{"compound": "NaCrN₂", "space_group": "I4̄2d, no. 122", "system": "+1.6% biaxial strain parallel to (001), zero out-of-plane strain", "method": "PBE", "net magnetic moment [μB per atom]": 0.24}
{"compound": "LaNdO3", "space_group": "P3m1", "system": "+0.8% biaxial strain in the (0001) plane", "method": "LDA", "net magnetic moment [μB per atom]": 0.60}
{"compound": "Fe₂Co₂Ni", "space_group": "C2/m, no. 12", "system": "under an applied pressure of 2.5 GPa", "method": "PBE", "net magnetic moment [μB per atom]": 1.82}
{"compound": "ScMoMnCo", "space_group": "P4mm, no. 99", "method": "PBEsol", "net magnetic moment [μB per atom]": 0.27}